Compound & Case & Theory & Remark & log10 uptake-rate ratio, Ru(0001) over SiOCH, at 150 °C (lower bound) & Upper bound of log_10(r_Ru(0001)/r_SiOCH), r = uptake rate, at 150 °C \\
\hline
bare Ru(0001) versus methylated amorphous SiO$_2$ (a model of SiOCH), with 2.8 Si-CH$_3$ and 1.4 OH per nm² & initial uptake of bis(ethylcyclopentadienyl)ruthenium after the inhibitor butylphosphonic acid (100 Pa; a layer with a one-molecule gap in each cell wherever it stays, which leaves SiOCH with none), 10 Pa precursor partial pressure & transition-state theory on r2SCAN+rVV10 (no better than guessing on published processes) & this method missed its lab check on sticking probabilities; first steps on ideal surfaces, not a film's selectivity; one patch of a glass that a learned potential made; the limits are for a further step that takes 1 s or no time; the slab may have a lower form; this approach missed its lab check on selectivity; uptake on Ru(0001) is rough; uptake on SiOCH may be too high & -0.8 & 3.1 \\